Computed values

Q: What does HSE06 hybrid DFT give for Al1 As3 Ga3 Sb1 (Amm2)?
A: The theoretical band gap is 0.98 eV.

Q: What does HSE06 hybrid DFT give for the W-Pt compound WPt5 (P-62m) (+3% axial strain in the [1-100] direction)?
A: The theoretical band gap is 0.00 eV.